A substitutional Bi impurity at the Sn site (Bi_Sn) in SrMgAlSn2 [I-4m2] (substituted fraction x = 1/10) was studied in PET-MAD-S 1.6 (machine-learned potential), where its substitution energy equals -0.1 eV. Within GGA-PBEsol, a substitutional Hf impurity at the Y site (Hf_Y) (14-fold site) in Y6PtIn2 [P-62m] (substituted fraction x = 1/18) is found to have a substitution energy of 0.4 eV.